Simulation summary

- Li2WO4-IV: DFT-HSE06 minimum atomic pair distance r_min 1.779 Å
- Ca2YCu9 in C2/m, neutral Ca vacancy, 36-atom cell: r²SCAN+SOC N(E) within ~0.4 eV of E_F 0.430 states/eV per atom
- Ta5Mo in C2/m, (100) surface, 4.9 Å film: MVS work function 3.58 eV
- La2MnPt9 in P4/mmm, tetragonal: AM05 N(E) within ~0.4 eV of E_F 0.705 states/eV per atom, DOS spin polarization near E_F 13.13 %, largest single-site spin moment (m_max) 3.792 Bohr magnetons
- IrPTe in P2_1/c, monoclinic: DFT-r2SCAN a 6.306 Å, lattice parameter b 6.063 Å, c 6.249 Å, density ρ 10.05 g/cm^3, mean nearest-neighbor separation 2.428 Å, conventional unit cell angle β 103.9 degrees
- TiIrCoGe(100) slab in I-4m2, tetragonal, slab thickness = 5.8 Å: DFT-PBEsol work function 4.33 eV
- BeHgS2 in P-4m2, tetragonal, Ag on the Hg site (AgHg), substituted fraction x = 1/8: PET-OMat-S (machine-learned potential) substitutional energy 0.16 eV
- HfN(10-10) slab in P6_3/mmc, hexagonal, slab thickness = 10.8 Å: DFT-r2SCAN specific surface energy 2.22 J/m²
- Ag2CdSiS4 in I-42m, (100) surface, 11.0 Å film: SCAN+rVV10 (remark: doubtful: it includes the strain energy of another functional's geometry) specific surface energy 0.82 J/m²
- wurtzite CdSe in P6_3mc, hexagonal, Fe on the Cd site (FeCd), substituted fraction x = 1/18: DD-r²SCANH (remark: doubtful) calculated largest gap near E_F 1.811 eV, calculated ε(lowest unoccupied) − ε(highest occupied) 1.811 eV [measured: undoped CdSe (α, P63mc): band gap 1.74 eV (298 K)]
- ZnSiO3 in Pnma, orthorhombic: DFT-PBEsol calculated minimum direct band gap 3.787 eV
- Fe3In2Si3 in P-1, triclinic: SevenNet-0 (machine-learned potential) average volume per atom 14.0 Å³ per atom
- rhombohedral Y2Ni7: DFT-PBEsol average volume per atom 13.6 Å³ per atom
- Pd2AgZn6(10-10) slab in P-62m, hexagonal, slab thickness = 12.8 Å: DFT-HSE06 calculated E_gap 0.00 eV
- La3Al2Sn2(010) slab in Immm, orthorhombic, slab thickness = 4.6 Å: DFT-HSE06 N(E) within ~0.2 eV of E_F 0.703 states/eV per atom
- hexagonal Sb2Te in P-3m1, Se substituting for Te (6-fold site), 1 in 12: r²SCAN+D3(BJ) a 4.292 Å, c 17.79 Å, ⟨d_NN⟩ (dopant site, 6-fold coordination) 3.074 Å, atomic volume change ΔΩ/Ω_0 -0.562 %
- LiIrPb2O6 in R3, rhombohedral, Bi on the Pb site (BiPb) (site 2 of 2), substituted fraction x = 1/8: r²SCAN+SOC substitutional energy -0.24 eV
- 2H-NbSe2 in P6_3/mmc, hexagonal, Te on the Nb site (TeNb), substituted fraction x = 1/8: r²SCAN+D3(BJ) a 3.516 Å, c 12.85 Å, ⟨d_NN⟩ (dopant site, 6-fold coordination) 2.765 Å, atomic volume change ΔΩ/Ω_0 3.108 %
- Ba2GeO4(001) slab in I4/mmm, tetragonal, slab thickness = 19.4 Å: HSEsol ionisation energy 3.90 eV
- MnFeCoNi(100) slab in I-4m2, tetragonal, slab thickness = 6.9 Å: DFT-HSE06 (remark: doubtful) work function 4.38 eV
- Ca4FeO5(110) slab in I4/m, tetragonal, slab thickness = 10.4 Å: DFT-HSE06 (remark: doubtful) calculated E_gap 1.17 eV
- IrNiCuAl in F-43m, (110) surface, 4.1 Å film: HISS N(E) within ~0.2 eV of E_F 0.477 states/eV per atom
- ZrS2I2 in P-1, sheet, 3 layers: PET-OMAD-S+D3(BJ) (machine-learned potential) cleavage energy 0.46 J/m²
- CuInGa4O8 in F-43m, neutral O vacancy (next to 3 Ga and 1 In), 28-atom cell, from the pure elements: DFT-r2SCAN E_form 4.19 eV